DFT results

With r²SCAN+rVV10, we obtain for Hf0.5Zr0.5O2 (polar orthorhombic Pca2₁) doped with Zn on 3.12% of the cation sublattice and charge-balanced by vacancies on 1.56% of O sites (epitaxial constraint: polar phase (111), biaxial strain 0%, orientation of lowest energy for this phase, 1 SQS, Zr16Hf15ZnO63) an effective coordination number of O of 3.4 and a mean bond length of O of 2.134 Å.